Crystal; Space group; System; Functional; Formation enthalpy [eV]
TiSnS4; P3m1; neutral O interstitial defect, 24-atom cell, from the pure elements; LDA; -1.47